Calculated properties

compound & theory & remark & result \\
\hline
IrNi/amorphous SiO$_2$ & r²SCAN & a learned potential made the glass & effective work function 4.606 eV; work function Φ of the detached electrode 4.793 eV; unrelaxed W$_{sep}$ 0.729 J/m² \\
largely disordered Be$_3$Pt/amorphous ZrO$_2$ & r²SCAN & a learned potential made the glass; this method failed its lab check & effective work function 3.839 eV \\
AlCu/amorphous Al$_2$O$_3$ & r²SCAN & a learned potential made the glass; this method failed a lab check: effective work function on HfO₂ & effective work function 3.929 eV \\
Y/amorphous HfSiO$_4$ & r²SCAN & a learned potential made the glass; this method failed a lab check: effective work function on HfO₂ & effective work function 3.676 eV \\
crystalline Ta3ScN4 on amorphous HfO2 with 7 O/nm² between them & r²SCAN & a learned potential made the glass; this method failed its lab check & effective work function 4.587 eV \\
crystalline Mo$_3$VC$_4$/amorphous HfO$_2$ & r²SCAN & a learned potential made the glass; this method failed its lab check & effective work function 4.484 eV \\
crystalline Zr$_3$ScC$_4$/amorphous Al$_2$O$_3$ & r²SCAN & a learned potential made the glass; this method failed its lab check & effective work function 3.651 eV \\
Rh$_3$Mo/amorphous SiO$_2$ & r²SCAN & a learned potential made the glass & effective work function 4.504 eV; work function Φ of the detached electrode 4.595 eV; unrelaxed W$_{sep}$ 0.713 J/m² \\
largely disordered Al$_3$Ru/amorphous HfO$_2$, interfacial oxygen 2 nm⁻² & r²SCAN & a learned potential made the glass; this method failed its lab check & effective work function 3.615 eV \\
largely disordered ReTl/amorphous ZrO$_2$, interfacial oxygen 2 nm⁻² & r²SCAN & a learned potential made the glass; this method failed its lab check & effective work function 4.377 eV \\
largely disordered LaW on amorphous Al2O3 with 4.5 O/nm² between them & r²SCAN & a learned potential made the glass; this method failed its lab check & effective work function 2.974 eV \\
largely disordered CdNb/amorphous HfO$_2$, interfacial oxygen 7 nm⁻² & r²SCAN & a learned potential made the glass; this method failed its lab check & effective work function 4.165 eV \\
largely disordered AlPd/amorphous ZrO$_2$, interfacial oxygen 7 nm⁻² & r²SCAN & a learned potential made the glass; this method failed its lab check & effective work function 4.110 eV \\
crystalline IrTa on amorphous HfO2 with 4.5 O/nm² between them & r²SCAN & a learned potential made the glass; this method failed its lab check & effective work function 4.525 eV \\
crystalline Ta$_3$AlC$_4$/amorphous Al$_2$O$_3$, interfacial oxygen 7 nm⁻² & r²SCAN & a learned potential made the glass; this method failed its lab check & effective work function 4.270 eV \\
Ta3Ag on amorphous ZrO2 & r²SCAN & a learned potential made the glass; this method failed a lab check: effective work function on HfO₂ & effective work function 3.904 eV \\